First-principles data

With HSE06, we obtain for Ir₅Ni (P4/mmm, #123) (under biaxial strain of -1% in the (110) plane) a computed band gap Eg of 0.00 eV.

With rVV10, we obtain for Ge₃S₂Se₄ (P3m1, #156) a B0 of 38 GPa.

With HSE06, we obtain for SrZn₂Pd₃ (P6/mmm, #191) a volume per atom of 18.7 A^3/atom.

With HSE06, we obtain for NaK₂Cl₃ (I4/mmm, #139) a heat of formation of -2.01 eV/atom.

With LDA, we obtain for ZrSnSe₄ (P2/m, #10) a volume per atom of 24.4 A^3/atom.

With PBEsol, we obtain for PbGe3Si (Imm2) (-3% uniaxial strain along [010]) a volume per atom of 25.1 A^3/atom.

With r2SCAN, we obtain for ZrAu₂Zn (P4/mmm, #123) a density of states within about 0.2 eV of the Fermi energy of 0.575 states/eV per atom, a Fermi velocity averaged over the Fermi surface of 6.364 10⁵ m/s, an unscreened plasma energy averaged over polarisation directions of 6.455 eV, a basal-plane Drude plasma energy ħω_p of 7.004 eV, a direction-averaged ρλ of 9.011 10⁻¹⁶ Ω m² and an ab-plane ρ × λ of 7.402 10⁻¹⁶ Ω m².

Calculations on In₄NPAs₂ (I-4, #82) with GFN1-xTB (tight binding) yield an elastic constant C44 of 22.23 GPa, a polycrystalline Poisson's ratio ν (Hill average) of 0.364, an estimated Vickers hardness (empirical correlation) of 2.732 GPa, a polycrystalline longitudinal elastic wave velocity vl of 3.879 km/s, a polycrystalline transverse sound velocity of 1.796 km/s and a Debye temperature (elastic) of 208.2 K.